formula & case & theory & remark & result \\
\hline
scandium-doped Hf0.5Zr0.5O2 in the polar Pca2_1 phase, Sc on 6.25% of cation sites with compensating V_O on 1.56% of O sites & (111) film, -3% biaxial strain, Hf15Zr15Sc2O63 SQS cell, homogeneous polarization switching with polar and spacer layers interchanged & HSE06 on r²SCAN+rVV10 geometries & - & calculated energy gap (at the transition state) 5.27 eV \\
tetragonal polymorph of HfO2 (P42/nmc) & pinned to the (101) surface mesh of the polar phase at 0% biaxial strain, own lowest-energy film orientation & r²SCAN+rVV10 & not checked against measurements & calculated energy gap 5.21 eV \\
tin-doped monoclinic HfO2, S.G. P21/c, 3.12% cation-site doping, 3.12% of O sites vacant and uncompensated & 0 GPa, Hf31SnO62 quasirandom supercell, single configuration & HSE06 on r²SCAN+rVV10 geometries & not checked against measurements & calculated energy gap (counting any defect levels) 2.65 eV \\
rutile phase of TiO2 & P42/mnm phase under (001) epitaxial strain to match RuO2 & DD-PBE0 on r²SCAN+rVV10 geometries & not checked against measurements & calculated energy gap 3.04 eV \\
zinc-blende-type ZnO alloyed with Sc, with cation-site fractions of 4.17% Sc and 2.08% compensating vacancies & 0 GPa, Zn45Sc2O48 quasirandom supercell, single configuration & r²SCAN+rVV10 & the same calculation in HSE06 missed its lab check & calculated energy gap (counting any defect levels) 1.14 eV \\
polar o-HfO2 with 6.25% of the cations replaced by Ce & (001) film, in-plane biaxial strain -2%, a single quasi-random Hf30Ce2O64 configuration & r²SCAN+rVV10 & not checked against measurements & calculated energy gap (counting any defect levels) 2.48 eV \\
GaN in the flat-layer P6_3/mmc-type hexagonal structure (planarity imposed), 33.3% of cation sites occupied by Lu & 0 GPa, Ga32Lu16N48 quasirandom supercell, single configuration & HSE06 on r²SCAN+rVV10 geometries & this method missed its lab check & calculated energy gap (counting any defect levels) 2.27 eV \\
zinc and niobium co-doped GaN, hexagonal BN-like polymorph with planarity enforced, 8.33% and 4.17% of cation sites respectively & 0 GPa, Ga42Zn4Nb2N48 quasirandom supercell, single configuration & DFT (PBEsol) & the same calculation in HSE06 missed its lab check & calculated energy gap (counting any defect levels) 1.34 eV \\